Simulation summary

According to rev-vdW-DF2, CH3C(O)NCH adsorbed on Cu(111) has a d$_{min}$(C–Cu), adsorbate C to surface Cu of 1.93 Å, a d$_{min}$(N–Cu), adsorbate N to surface Cu of 2.03 Å, a d$_{min}$(O–Cu), adsorbate O to surface Cu of 2.15 Å, a length of the longest C-H bond within the adsorbed species of 1.10 Å, a length of the longest C-N bond within the adsorbed species of 1.39 Å and an intramolecular C–C bond length of the adsorbed species of 1.50 Å.